1. In5Al3As8 (#8), iron-on-aluminum substitution (Fe_Al) (site 2 of 3), 1 in every 6 substituted: r2SCAN+rVV10 (remark: doubtful: it includes the strain energy of another functional's geometry) substitutional energy 2.00 eV
2. SrCaNi4Sn2 (#187), gallium-on-tin substitution (Ga_Sn), 1 in every 8 substituted: HSE06 substitutional energy 0.18 eV
3. Ge7Si7C2 (#1), tin-on-silicon substitution (Sn_Si) (site 2 of 7), 1 in every 14 substituted: rev-vdW-DF2 (remark: doubtful: it includes the strain energy of another functional's geometry) substitutional energy 0.74 eV
4. KInH (#166), strontium-on-potassium substitution (Sr_K), 1 in every 8 substituted: PET-MAD-S 1.6 (machine-learned potential) substitutional energy -0.29 eV
5. Ca2LaNbO6 (R3), S substituting for O (next to 2 Ca, 1 La and 1 Nb), 1 in 18: PBEsol substitutional energy 2.96 eV
6. tetragonal PbTiO3, platinum-on-titanium substitution (Pt_Ti), 1 in every 6 substituted: PET-OMAD-S+D3(BJ) (machine-learned potential) substitutional energy 8.32 eV
7. CaSc2Pt3 (#123), cobalt-on-platinum substitution (Co_Pt) (14-fold site), 1 in every 12 substituted: WC (remark: doubtful: it includes the strain energy of another functional's geometry) substitutional energy 2.01 eV
8. In8P3As5 (#156), mercury-on-indium substitution (Hg_In) (site 3 of 8), 1 in every 24 substituted: LDA (remark: doubtful: it includes the strain energy of another functional's geometry) substitutional energy 1.13 eV
9. Hf6PtSe2 (P31m), I substituting for Se, 1 in 12: r2SCAN+SOC (remark: doubtful: it includes the strain energy of another functional's geometry) substitutional energy 2.65 eV
10. wolframite-type InNbO4, molybdenum-on-niobium substitution (Mo_Nb), 1 in every 4 substituted: r2SCAN substitutional energy 3.39 eV
11. Ga7P5Sb2 (#8), zinc-on-gallium substitution (Zn_Ga) (site 3 of 7), 1 in every 21 substituted: r2SCAN substitutional energy -0.05 eV
12. V2O5 (#2), rhenium-on-vanadium substitution (Re_V) (5-fold site), 1 in every 8 substituted: r2SCAN+rVV10 (remark: doubtful: it includes the strain energy of another functional's geometry) substitutional energy 3.34 eV